formula, space group, theory, remark, mixing energy relative to Zn and Ag in the P63/mmc structure [meV/atom]
Zn3Ag, #44, GGA-PBEsol, doubtful: the cell and its end members may not have kept one structure, -54.23